Calculated properties

Task: estimate the r²SCAN result for FeMo3S4 (P-1) (at 300 K).
Answer: force from third-order IFCs as % of that from second-order IFCs at classical thermal displacements 13, four-phonon scattering as a percentage of all scattering of heat-carrying phonons 23 and Wigner coherence term as a percentage of total κ_L 13

Task: estimate the r²SCAN result for beryllium sulphide (BeS) (P63mc) (at 300 K).
Answer: force from third-order IFCs as % of that from second-order IFCs at classical thermal displacements 15, four-phonon scattering as a percentage of all scattering of heat-carrying phonons 5 and Wigner coherence term as a percentage of total κ_L 2

Q: What does r²SCAN+U give for ZnMnCr2O6 (R3) (at 600 K)?
A: The force from third-order IFCs as % of that from second-order IFCs at classical thermal displacements is 19, the four-phonon scattering as a percentage of all scattering of heat-carrying phonons is 12 and the Wigner coherence term as a percentage of total κ_L is 7.

Q: What does r²SCAN+U give for O3VZn (Cmcm) (at 300 K)?
A: The force from third-order IFCs as % of that from second-order IFCs at classical thermal displacements is 15, the four-phonon scattering as a percentage of all scattering of heat-carrying phonons is 19 and the Wigner coherence term as a percentage of total κ_L is 6.